Computed values

The reaction C4H10O3P* + H* → C4H10 + HO3P* at a full inhibitor layer of butylphosphonic acid (bound by BuPO3H2 + OH* → PC4H10O3* + H2O; 3.3 per nm²) on OH-terminated amorphous HfO2 (6.7 OH nm⁻²) (1.19 nm² supercell) was studied in transition-state theory on HSE06-D3(BJ)//r2SCAN+rVV10 (remark: r2SCAN+rVV10 missed its lab check on layers' densities and losses; one patch of a glass that a learned potential made; other bonds change too; with estimated vibrations), where its log10 of the rate constant of the forward reaction in s⁻¹ (250 °C) equals -21.2.